DFT results

## GaZnTi4C2 (P-6m2)
r2SCAN results
interband ε2 (0.5 eV): 34
interband ε2 (0.75 eV): 31
interband ε2 (1 eV): 30
interband ε2 (1.25 eV): 22
interband ε2 (1.5 eV): 20
interband ε2 (2 eV): 14

## InCo2Ta2 (P4/mbm)
r2SCAN results
interband ε2 (0.5 eV): 32
interband ε2 (0.75 eV): 40
interband ε2 (1 eV): 40
interband ε2 (1.25 eV): 31
interband ε2 (1.5 eV): 27
interband ε2 (2 eV): 29

## AlAuPd (P-1)
r2SCAN results
interband ε2 (0.5 eV): 52
interband ε2 (0.75 eV): 40
interband ε2 (1 eV): 33
interband ε2 (1.25 eV): 25
interband ε2 (1.5 eV): 20
interband ε2 (2 eV): 13

## Ag7Pd5 (C2/m)
r2SCAN results
interband ε2 (0.5 eV): 41
interband ε2 (0.75 eV): 23
interband ε2 (1 eV): 21
interband ε2 (1.25 eV): 20
interband ε2 (1.5 eV): 18
interband ε2 (2 eV): 15

## Rh5Ti2Ge (Pbam)
r2SCAN results
interband ε2 (3 eV): 35
interband ε2 (5 eV): 9.7

## CuSr2Te2F2 (P-4m2)
r2SCAN results
interband ε2 (0.5 eV): 10
interband ε2 (0.75 eV): 3.3
interband ε2 (1 eV): 2.5
interband ε2 (1.25 eV): 1.8
interband ε2 (1.5 eV): 2.4
interband ε2 (2 eV): 0.19

## MgAu5Zn (P4/mmm)
r2SCAN results
interband ε2 (0.5 eV): 72
interband ε2 (0.75 eV): 38
interband ε2 (1 eV): 28
interband ε2 (1.25 eV): 19
interband ε2 (1.5 eV): 12
interband ε2 (2 eV): 6.6

## ZnCuLaSi2 (I-4m2)
r2SCAN results
interband ε2 (0.5 eV): 32
interband ε2 (0.75 eV): 25
interband ε2 (1 eV): 29
interband ε2 (1.25 eV): 26
interband ε2 (1.5 eV): 22
interband ε2 (2 eV): 20

## Ag4Au2Bi3 (C2/m)
r2SCAN results
interband ε2 (0.5 eV): 76
interband ε2 (0.75 eV): 55
interband ε2 (1 eV): 43
interband ε2 (1.25 eV): 41
interband ε2 (1.5 eV): 36
interband ε2 (2 eV): 24

## InAuAgSr (R3m)
r2SCAN results
interband ε2 (0.5 eV): 62
interband ε2 (0.75 eV): 35
interband ε2 (1 eV): 22
interband ε2 (1.25 eV): 14
interband ε2 (1.5 eV): 10
interband ε2 (2 eV): 4.9

## VTa2Sb (Ama2)
r2SCAN results
interband ε2 (0.5 eV): 80
interband ε2 (0.75 eV): 51
interband ε2 (1 eV): 36
interband ε2 (1.25 eV): 34
interband ε2 (1.5 eV): 34
interband ε2 (2 eV): 30

## PdZr2Sc (I4/mmm)
r2SCAN results
interband ε2 (0.5 eV): 71
interband ε2 (0.75 eV): 53
interband ε2 (1 eV): 38
interband ε2 (1.25 eV): 34
interband ε2 (1.5 eV): 34
interband ε2 (2 eV): 18

## BaMgPdAu (R3m)
r2SCAN results
interband ε2 (0.5 eV): 44
interband ε2 (0.75 eV): 44
interband ε2 (1 eV): 31
interband ε2 (1.25 eV): 22
interband ε2 (1.5 eV): 16
interband ε2 (2 eV): 9.6

## NbTiHf (C2/m)
r2SCAN results
interband ε2 (0.5 eV): 102
interband ε2 (0.75 eV): 74
interband ε2 (1 eV): 57
interband ε2 (1.25 eV): 36
interband ε2 (1.5 eV): 25
interband ε2 (2 eV): 20

## Sc3NiAu2Zn3 (P-62m)
r2SCAN results
interband ε2 (3 eV): 10
interband ε2 (5 eV): 6.3

## ZnRh2Ti3 (P-3m1)
r2SCAN results
interband ε2 (0.5 eV): 82
interband ε2 (0.75 eV): 61
interband ε2 (1 eV): 46
interband ε2 (1.25 eV): 39
interband ε2 (1.5 eV): 23
interband ε2 (2 eV): 17